First-principles data

## hexagonal TiCu(11-20) [P-6m2], 6.8 Å slab
GGA-PBE results
electronic density of states near the Fermi level (within about 0.2 eV): 1.298 states/eV per atom

## orthorhombic aurous bromide [Fddd], substitutional S on the Br site (S_{Br}), +2% equibiaxial strain parallel to (110), S doping level 6.25%
GGA-PBE results
a: 9.254 angstrom
unit-cell edge length b: 10.14 angstrom
unit cell dimension c: 10.92 angstrom
mean dopant–neighbour distance over the 2 closest atoms: 2.240 angstrom
volumetric strain based on volume per atom: -1.179 %